Computed values

HfZr5FeNi (Fmm2)
functional: r2SCAN
remark: doubtful: it includes the strain energy of another functional's geometry
mixing energy relative to Hf6FeNi and Zr6FeNi in the I4/mmm structure: 7.58 meV atom⁻¹